Calculated properties

Crystal	Case	Functional	Remark	Result
O/Ir(111) with 1.3 O atoms nm⁻² adsorbed on the originally clean surface	0.76 nm^2 surface supercell	r2SCAN+rVV10	from a provisional projection	mean O-Ir ICOHP (added O bonded to 3 Ir, in an fcc hollow) -3.31 eV; mean O-Ir bond order ICOBI (added O bonded to 3 Ir, in an fcc hollow) 0.45
cubic diamond (carbon)	vacancy–Mg complex ($\mathrm{v_{C}}$–$\mathrm{Mg_{C}}$), charge +1, spin 3/2, about C2h symmetry, nucleus: C with 4 C at 1.49 to 1.55 Å, 1.49 Å from the atom with the most spin, mean of 2 alike	r2SCAN on HSE06 geometries	a state with opposed spins is lower; the ground state is unsure	net spin on the atom (in its Voronoi cell) -0.006 electrons
reaction Al(N(CH3)2)2(dmap)* → Al(N(CH3)2)(dmap)* + N(CH3)2* on Al-terminated NiAl(100)	dmap: 1-dimethylamino-2-propoxide	harmonic transition-state theory on RPBE//rev-vdW-DF2	-	log10 of the forward rate constant in s⁻¹ (200 °C) 4.8; log10 of the forward rate constant in s⁻¹ (300 °C) 6.1; log10 of the forward rate constant in s⁻¹ (400 °C) 7.0; log10 of the backward rate constant in s⁻¹ (300 °C, per site at unit coverages) 1.7; log10 of the reaction probability per collision from the gas (300 °C) -4.6
interstitial Ir in amorphous SiBCN containing 8% H	Fermi level at the middle of the band gap	r2SCAN+rVV10 on r2SCAN geometries	not checked against measurements; the glass is a bond-switching model; no lower charge was tried; the guest binds to a flaw of the glass in some cells	most stable charge state -1 e
monoclinic (P21/c) ZrO2 with Mg on 3.12% of the cation sites, compensating vacancies on 1.56% of the O sites and uncompensated vacancies on 3.12% of the O sites	stress-free, one quasi-random Zr31MgO61 cell	DFT-LDA	not checked against measurements	energy relative to the polar Pca21 phase -28.7 meV per formula unit
amorphous phase of In-Ga-Zn-O with 4:1:1 cation stoichiometry	O atom (bonded to 3 In and 1 Ga; 3.85 Å from the defect) at an O vacancy holding two H (charge +2; as one H on metal and a hydroxyl; the missing O was bonded to 3 In; nearest metals In at 2.1 Å, In at 2.1 Å, In at 2.2 Å, In at 3.0 Å and In at 3.5 Å)	r²SCAN	such values missed their lab check; a learned potential made the glass; the structure isn't a minimum in HSE06	quadrupole coupling C_Q of ¹⁷O -2.05 MHz; field-gradient asymmetry η 0.58
F on O's site in amorphous InGaZnO4 of low density (5.24 g/cm³)	mean over sites	HISS	a learned potential made the glass; not checked against measurements	Fermi level, counted upwards from the conduction band minimum, at which the ion takes two electrons and parts into a neutral O vacancy and a distant ion (charge +1) 0.18 eV
amorphous SiO$_{2}$ with a surface OH density of 4.1 nm⁻²	band of the antisymmetric C-H stretch of CH3 bonded to Si (4 modes per cell) at the reacting site after the step O-H* + SiMe3(NC4H8) → O-SiMe2(NC4H8)* + CH4, supercell cross-section 1.5 nm²	r2SCAN+rVV10	not checked against measurements; one small patch, and a learned potential made the glass; the product may have lower forms	infrared intensity (per cell, field normal to the surface) 8.5 km/mol